Relaxed structures from a DFT study of ScI3 adsorbed on Al/Sc-terminated Al3Sc(111) precovered with 5.2 I per nm²

They can include metastable forms and reference structures, such as a clean host or a free molecule. Learned potentials proposed many of the starting structures, and made any amorphous part.

A slab (Al48I9Sc17), relaxed in rev-vdW-DF2 with the first 32 atoms held:
74
Lattice="11.5808 0 0 -5.7904 10.0292 0 0 0 30" pbc="T T F"
Sc 0 0 6
Al 2.895 0 6
Sc 5.79 0 6
Al 8.686 0 6
Al -1.448 2.507 6
Al 1.448 2.507 6
Al 4.343 2.507 6
Al 7.238 2.507 6
Sc -2.895 5.015 6
Al 0 5.015 6
Sc 2.895 5.015 6
Al 5.79 5.015 6
Al -4.343 7.522 6
Al -1.448 7.522 6
Al 1.448 7.522 6
Al 4.343 7.522 6
Al 1.448 0.836 8.364
Al 4.343 0.836 8.364
Al 7.238 0.836 8.364
Al 10.133 0.836 8.364
Sc 0 3.343 8.364
Al 2.895 3.343 8.364
Sc 5.79 3.343 8.364
Al 8.686 3.343 8.364
Al -1.448 5.85 8.364
Al 1.448 5.85 8.364
Al 4.343 5.85 8.364
Al 7.238 5.85 8.364
Sc -2.895 8.358 8.364
Al 0 8.358 8.364
Sc 2.895 8.358 8.364
Al 5.79 8.358 8.364
Al 5.806 1.702 10.71
Sc 8.68 1.652 10.707
Al -1.496 4.225 10.744
Al 1.445 4.206 10.721
Al 4.372 4.189 10.711
Al 2.877 6.647 10.725
Sc 5.767 6.701 10.706
Al -1.437 9.18 10.72
Al 1.399 9.209 10.717
Al -0.028 1.669 10.807
Sc 2.886 1.674 10.767
Al 7.251 4.195 10.754
Al -2.883 6.635 10.762
Al -4.362 9.178 10.804
Al 4.354 9.207 10.788
Sc 0.008 6.697 10.972
Al 4.424 2.566 12.941
Al 7.332 2.65 13.045
Al 4.239 7.492 13.033
Al 2.807 9.968 13.036
Al 1.37 2.587 13.076
Al -1.517 2.67 13.06
Al 5.952 5.046 13.053
Al -4.248 7.4 13.067
Al -2.88 9.935 13.084
Sc 5.768 0.113 13.175
Sc 2.979 4.951 13.189
Sc 5.735 10.008 13.296
Al 0.004 4.917 13.422
Al -1.529 7.588 13.403
Al 1.493 7.568 13.509
Sc -2.834 5.058 14.698
I 1.735 1.026 15.396
I 9.574 0.997 15.409
Sc 5.727 3.319 15.367
I 5.63 7.829 15.409
I 5.506 0.689 16.076
I -0.394 4.357 16.117
I 3.344 4.44 16.092
I -2.224 7.53 16.093
I 1.741 7.698 16.131
I 7.478 4.34 17.239

A slab (Al48I9Sc17), relaxed in rev-vdW-DF2 with the first 32 atoms held:
74
Lattice="11.5808 0 0 -5.7904 10.0292 0 0 0 30" pbc="T T F"
Sc 0 0 6
Al 2.895 0 6
Sc 5.79 0 6
Al 8.686 0 6
Al -1.448 2.507 6
Al 1.448 2.507 6
Al 4.343 2.507 6
Al 7.238 2.507 6
Sc -2.895 5.015 6
Al 0 5.015 6
Sc 2.895 5.015 6
Al 5.79 5.015 6
Al -4.343 7.522 6
Al -1.448 7.522 6
Al 1.448 7.522 6
Al 4.343 7.522 6
Al 1.448 0.836 8.364
Al 4.343 0.836 8.364
Al 7.238 0.836 8.364
Al 10.133 0.836 8.364
Sc 0 3.343 8.364
Al 2.895 3.343 8.364
Sc 5.79 3.343 8.364
Al 8.686 3.343 8.364
Al -1.448 5.85 8.364
Al 1.448 5.85 8.364
Al 4.343 5.85 8.364
Al 7.238 5.85 8.364
Sc -2.895 8.358 8.364
Al 0 8.358 8.364
Sc 2.895 8.358 8.364
Al 5.79 8.358 8.364
Sc 2.896 1.678 10.747
Al 5.798 1.705 10.716
Sc 8.676 1.663 10.739
Al 1.47 4.186 10.685
Al 4.373 4.175 10.713
Al 2.872 6.645 10.708
Sc 5.774 6.691 10.739
Al -1.436 9.216 10.686
Al 1.399 9.202 10.708
Al -0.007 1.642 10.762
Al -1.425 4.189 10.805
Al 7.247 4.189 10.76
Al -2.881 6.711 10.809
Sc -0.001 6.693 10.843
Al -4.378 9.213 10.755
Al 4.341 9.2 10.784
Al 4.397 2.549 12.975
Al 4.186 7.483 13.032
Al 2.776 9.928 13.033
Al -1.443 2.497 13.086
Al 1.394 2.524 13.06
Al 7.268 2.563 13.086
Al 0.146 4.946 13.128
Al 5.842 5.024 13.083
Al 7.217 7.555 13.085
Al -1.443 7.691 13.117
Al -2.922 9.985 13.064
Sc 5.753 0.116 13.176
Sc 2.98 4.933 13.173
Sc -2.846 5.053 13.268
Sc 5.67 9.971 13.332
Al 1.444 7.521 13.393
I 1.585 0.951 15.448
I 9.309 0.781 15.49
Sc 5.76 3.36 15.478
I -0.947 4.161 15.479
I -2.701 7.161 15.465
I 5.297 7.723 15.49
I 5.305 0.67 16.032
I 3.208 4.334 16.034
I 1.226 7.446 16.017
I 7.237 4.219 17.569

A slab (Al48I9Sc17), relaxed in rev-vdW-DF2 with the first 32 atoms held:
74
Lattice="11.5808 0 0 -5.7904 10.0292 0 0 0 30" pbc="T T F"
Sc 0 0 6
Al 2.895 0 6
Sc 5.79 0 6
Al 8.686 0 6
Al -1.448 2.507 6
Al 1.448 2.507 6
Al 4.343 2.507 6
Al 7.238 2.507 6
Sc -2.895 5.015 6
Al 0 5.015 6
Sc 2.895 5.015 6
Al 5.79 5.015 6
Al -4.343 7.522 6
Al -1.448 7.522 6
Al 1.448 7.522 6
Al 4.343 7.522 6
Al 1.448 0.836 8.364
Al 4.343 0.836 8.364
Al 7.238 0.836 8.364
Al 10.133 0.836 8.364
Sc 0 3.343 8.364
Al 2.895 3.343 8.364
Sc 5.79 3.343 8.364
Al 8.686 3.343 8.364
Al -1.448 5.85 8.364
Al 1.448 5.85 8.364
Al 4.343 5.85 8.364
Al 7.238 5.85 8.364
Sc -2.895 8.358 8.364
Al 0 8.358 8.364
Sc 2.895 8.358 8.364
Al 5.79 8.358 8.364
Sc 2.897 1.676 10.748
Al 5.798 1.711 10.708
Sc 8.677 1.661 10.739
Al 1.472 4.185 10.688
Al 4.366 4.18 10.721
Al 2.87 6.64 10.716
Sc 5.776 6.689 10.741
Al -1.436 9.215 10.68
Al 1.404 9.201 10.701
Al -0.004 1.642 10.76
Al -1.424 4.186 10.804
Al 7.247 4.188 10.763
Al -2.88 6.708 10.809
Sc -0.001 6.694 10.842
Al -4.378 9.212 10.755
Al 4.344 9.2 10.784
Al 4.403 2.552 12.975
Al 4.189 7.489 13.022
Al 2.776 9.936 13.043
Sc 5.752 0.122 13.137
Al 1.396 2.524 13.056
Al 10.142 2.489 13.087
Al 7.276 2.556 13.08
Al 0.141 4.946 13.114
Al 5.847 5.015 13.093
Al 7.221 7.548 13.089
Al -1.439 7.695 13.122
Al -2.918 9.986 13.066
Sc 2.978 4.94 13.221
Sc -2.843 5.048 13.267
Sc 5.675 9.967 13.332
Al 1.436 7.548 13.372
I 1.611 0.919 15.445
I 9.337 0.751 15.502
Sc 5.798 3.298 15.479
I -0.944 4.133 15.466
I -2.676 7.148 15.475
I 5.315 7.688 15.48
I 5.361 0.595 16.011
I 1.284 7.347 15.994
I 3.25 4.253 16.069
I 7.272 4.176 17.565

A slab (Al48I9Sc17), relaxed in rev-vdW-DF2 with the first 32 atoms held:
74
Lattice="11.5808 0 0 -5.7904 10.0292 0 0 0 30" pbc="T T F"
Sc 0 0 6
Al 2.895 0 6
Sc 5.79 0 6
Al 8.686 0 6
Al -1.448 2.507 6
Al 1.448 2.507 6
Al 4.343 2.507 6
Al 7.238 2.507 6
Sc -2.895 5.015 6
Al 0 5.015 6
Sc 2.895 5.015 6
Al 5.79 5.015 6
Al -4.343 7.522 6
Al -1.448 7.522 6
Al 1.448 7.522 6
Al 4.343 7.522 6
Al 1.448 0.836 8.364
Al 4.343 0.836 8.364
Al 7.238 0.836 8.364
Al 10.133 0.836 8.364
Sc 0 3.343 8.364
Al 2.895 3.343 8.364
Sc 5.79 3.343 8.364
Al 8.686 3.343 8.364
Al -1.448 5.85 8.364
Al 1.448 5.85 8.364
Al 4.343 5.85 8.364
Al 7.238 5.85 8.364
Sc -2.895 8.358 8.364
Al 0 8.358 8.364
Sc 2.895 8.358 8.364
Al 5.79 8.358 8.364
Sc 8.681 1.674 10.698
Al -1.5 4.229 10.726
Al 1.45 4.202 10.704
Al 4.394 4.16 10.723
Al 2.888 6.64 10.695
Sc 5.762 6.702 10.698
Al -0.028 1.681 10.804
Sc 2.877 1.682 10.755
Al 5.804 1.663 10.787
Al 7.251 4.191 10.773
Al -2.897 6.642 10.76
Al -4.359 9.193 10.801
Al -1.43 9.195 10.763
Al 1.389 9.206 10.801
Al 4.357 9.223 10.776
Sc -0.002 6.687 10.868
Al 4.385 2.507 13.008
Al -1.542 2.724 13.033
Al 5.945 5.057 13.045
Al 4.277 7.508 13.022
Al 2.852 10.023 13.001
Al 1.374 2.616 13.066
Al 7.289 2.634 13.103
Sc 3.002 4.946 13.13
Al -4.288 7.435 13.055
Al -2.869 9.964 13.1
Al -1.597 7.512 13.25
Al 1.564 7.467 13.188
Sc 11.528 0.027 13.303
Al -0.001 4.951 13.378
Sc 5.812 0.037 13.584
Sc -2.869 5.113 14.68
I 1.685 1.14 15.413
I 9.553 1.129 15.424
Sc 5.595 3.479 15.411
I 5.539 7.932 15.424
I 1.388 8.138 15.717
I -2.326 7.655 16.003
I -0.41 4.522 16.102
I 3.267 4.81 16.066
I 5.271 0.998 16.485
I 7.435 4.484 17.223

A slab (Al48I9Sc17), relaxed in rev-vdW-DF2 with the first 32 atoms held:
74
Lattice="11.5808 0 0 -5.7904 10.0292 0 0 0 30" pbc="T T F"
Sc 0 0 6
Al 2.895 0 6
Sc 5.79 0 6
Al 8.686 0 6
Al -1.448 2.507 6
Al 1.448 2.507 6
Al 4.343 2.507 6
Al 7.238 2.507 6
Sc -2.895 5.015 6
Al 0 5.015 6
Sc 2.895 5.015 6
Al 5.79 5.015 6
Al -4.343 7.522 6
Al -1.448 7.522 6
Al 1.448 7.522 6
Al 4.343 7.522 6
Al 1.448 0.836 8.364
Al 4.343 0.836 8.364
Al 7.238 0.836 8.364
Al 10.133 0.836 8.364
Sc 0 3.343 8.364
Al 2.895 3.343 8.364
Sc 5.79 3.343 8.364
Al 8.686 3.343 8.364
Al -1.448 5.85 8.364
Al 1.448 5.85 8.364
Al 4.343 5.85 8.364
Al 7.238 5.85 8.364
Sc -2.895 8.358 8.364
Al 0 8.358 8.364
Sc 2.895 8.358 8.364
Al 5.79 8.358 8.364
Al 5.794 1.705 10.735
Al 1.472 4.194 10.707
Al 4.327 4.195 10.718
Al -1.463 9.198 10.733
Al 1.415 9.192 10.686
Al 4.369 9.192 10.683
Al -0.014 1.699 10.752
Sc 2.895 1.685 10.767
Sc 8.677 1.651 10.779
Al -1.486 4.198 10.77
Al 7.263 4.197 10.757
Al -2.898 6.719 10.771
Sc -0.015 6.673 10.79
Al 2.895 6.735 10.827
Sc 5.798 6.676 10.766
Al -4.323 9.193 10.757
Al 2.891 9.857 12.971
Sc 5.794 0.037 13.069
Sc 11.557 0.027 13.087
Al 1.399 2.52 13.101
Al 4.384 2.529 13.096
Al -0.001 4.895 13.081
Al 5.747 4.931 13.072
Al 7.248 2.594 13.186
Al 10.072 2.577 13.189
Sc 2.887 5.021 13.16
Al 1.366 7.582 13.162
Al 4.407 7.574 13.191
Al -4.314 7.656 13.157
Al -1.49 7.661 13.201
Al 2.88 0.003 13.286
Sc -2.927 5.09 13.262
I 2.89 3.138 15.5
I -1.063 5.69 15.534
I 2.806 6.924 15.5
I 6.781 1.05 15.556
I 10.705 1.191 15.569
I 6.717 5.275 15.851
I -2.764 9.396 16.589
Sc -4.178 7.355 17.718
I 5.047 8.239 18.617
I -2.697 6.039 19.49

A slab (Al48I6Sc16), relaxed in rev-vdW-DF2 with the first 32 atoms held:
70
Lattice="11.5808 0 0 -5.7904 10.0292 0 0 0 30" pbc="T T F"
Sc 0 0 6
Al 2.895 0 6
Sc 5.79 0 6
Al 8.686 0 6
Al -1.448 2.507 6
Al 1.448 2.507 6
Al 4.343 2.507 6
Al 7.238 2.507 6
Sc -2.895 5.015 6
Al 0 5.015 6
Sc 2.895 5.015 6
Al 5.79 5.015 6
Al -4.343 7.522 6
Al -1.448 7.522 6
Al 1.448 7.522 6
Al 4.343 7.522 6
Al 1.448 0.836 8.364
Al 4.343 0.836 8.364
Al 7.238 0.836 8.364
Al 10.133 0.836 8.364
Sc 0 3.343 8.364
Al 2.895 3.343 8.364
Sc 5.79 3.343 8.364
Al 8.686 3.343 8.364
Al -1.448 5.85 8.364
Al 1.448 5.85 8.364
Al 4.343 5.85 8.364
Al 7.238 5.85 8.364
Sc -2.895 8.358 8.364
Al 0 8.358 8.364
Sc 2.895 8.358 8.364
Al 5.79 8.358 8.364
Sc 8.691 1.629 10.733
Al -0.002 1.671 10.745
Al 5.793 1.698 10.748
Al 4.346 4.143 10.692
Al 1.453 4.173 10.677
Al -2.911 6.664 10.747
Al -1.468 9.177 10.725
Al 1.42 9.192 10.677
Sc 2.887 1.665 10.766
Al 7.247 4.137 10.796
Al -1.456 4.18 10.791
Sc 5.794 6.637 10.77
Sc -0.005 6.686 10.843
Al 2.91 6.707 10.754
Al -4.367 9.184 10.78
Al 4.372 9.181 10.768
Al -1.433 2.543 13.046
Sc 2.919 5.001 13.029
Al 7.227 2.465 13.147
Al 1.43 2.604 13.12
Al 5.762 4.872 13.127
Al -1.577 7.585 13.123
Al 1.52 7.582 13.079
Al 4.407 7.573 13.114
Al 2.84 9.945 13.11
Al -2.889 10.005 13.103
Sc -0.013 10.015 13.074
Al 4.371 2.523 13.17
Al 0.058 4.929 13.179
Al -4.341 7.592 13.17
Sc -0.02 0.051 13.26
Sc -2.888 5.006 13.275
I 1.817 0.865 15.535
I 2.973 6.408 15.512
I 9.653 0.507 15.579
I 6.872 5.711 15.561
I -0.343 8.831 15.628
I -1.032 4.857 15.661
